Calculated properties

Ta3B2 (210) in P4/mbm by r²SCAN => work function 4.48 eV